DFT results

## rhombohedral MoBO3 (R-3c)
r2SCAN+U results
remark: not an altermagnet
spin polarisation of a current along its best direction: 0.00 %
largest altermagnetic splitting: 0.00 eV
mean altermagnetic splitting: 0.000 eV